{"formula": "Mg3YCu3", "sg": "P63/m", "case": "(0001) surface, 10.9 Å film", "xc": "r²SCAN", "density of states N(E) averaged over approximately E_F ± 0.2 eV [states/eV per atom]": 0.506}
{"formula": "NbWSi2C4", "sg": "P3m1, trigonal", "case": "neutral W vacancy defect, 32 atoms per supercell, pure elements as reference", "xc": "SevenNet-0 (machine-learned potential)", "E_form [eV]": 4.31}